Simulation summary

Formula & Symmetry & Method & Bulk modulus B$_{0}$ [GPa] \\
\hline
Ti$_{3}$TaIn$_{2}$C$_{2}$ & P3m1, no. 156 & MACE-MPA-0 (machine-learned potential) & 146 \\
PtNi$_{3}$Ge$_{4}$ & Pm, no. 6 & DFT-HSE06 & 155 \\